Computed values

[r2SCAN+rVV10] SrY₅Se₆ (space group C2/m, no. 12): 4d orbital population per Y atom (occupied states) = 2.2, 4p orbital population per Se atom (occupied states) = 4.7, centroid of the occupied Se 4p PDOS (E_F = 0) = -5.13 eV
[r2SCAN+U] SrVMoO₆ (space group P1, no. 1): 3d orbital population per V atom (occupied states) = 2.9, normalized first moment of the occupied V 3d projected density of states about the VBM = -3.66 eV, 4d orbital population per Mo atom (occupied states) = 3.2, normalized first moment of the occupied Mo 4d projected density of states about the VBM = -5.91 eV, 2p orbital population per O atom (occupied states) = 4.9, normalized first moment of the occupied O 2p projected density of states about the VBM = -3.90 eV
[r2SCAN] CaPt₂Al₃ (space group C2/m, no. 12): 5d orbital population per Pt atom (occupied states) = 9.1, centroid of the occupied Pt 5d PDOS (E_F = 0) = -4.14 eV, 3p orbital population per Al atom (occupied states) = 2.2, centroid of the occupied Al 3p PDOS (E_F = 0) = -3.73 eV
[r2SCAN] La₇Pt₅ (space group C2/m, no. 12): 5d orbital population per La atom (occupied states) = 2.0, centroid of the occupied La 5d PDOS (E_F = 0) = -2.44 eV, 4f orbital population per La atom (occupied states) = 0.2, centroid of the occupied La 4f PDOS (E_F = 0) = -2.57 eV, 5d orbital population per Pt atom (occupied states) = 8.9, centroid of the occupied Pt 5d PDOS (E_F = 0) = -3.70 eV
[r2SCAN+rVV10] Rb₂LaPaSe₄ (space group P2/m, no. 10): 4p orbital population per Rb atom (occupied states) = 6.0, centroid of the occupied Rb 4p PDOS (E_F = 0) = -12.65 eV, 5d orbital population per La atom (occupied states) = 1.8, 4f orbital population per La atom (occupied states) = 0.2, centroid of the occupied La 4f PDOS (E_F = 0) = -3.12 eV, 6d orbital population per Pa atom (occupied states) = 2.3
[r2SCAN] Cr₃GaN (space group P4̄m2, no. 115): 2p orbital population per N atom (occupied states) = 4.3, centroid of the occupied N 2p PDOS (E_F = 0) = -5.87 eV
[r2SCAN] Sr3BiO3Cl3 (space group Pnma): 6s orbital population per Bi atom (occupied states) = 1.6, normalized first moment of the occupied Bi 6s projected density of states about the VBM = -7.63 eV, 6p orbital population per Bi atom (occupied states) = 1.6, normalized first moment of the occupied Bi 6p projected density of states about the VBM = -2.25 eV, 2p orbital population per O atom (occupied states) = 5.2, normalized first moment of the occupied O 2p projected density of states about the VBM = -1.06 eV
[r2SCAN+U] Co₂FeGeO₆ (space group R3, no. 146): 3d orbital population per Co atom (occupied states) = 7.2, normalized first moment of the occupied Co 3d projected density of states about the VBM = -2.36 eV, 3d orbital population per Fe atom (occupied states) = 5.7, normalized first moment of the occupied Fe 3d projected density of states about the VBM = -5.99 eV, 4s orbital population per Ge atom (occupied states) = 0.6, normalized first moment of the occupied Ge 4s projected density of states about the VBM = -8.01 eV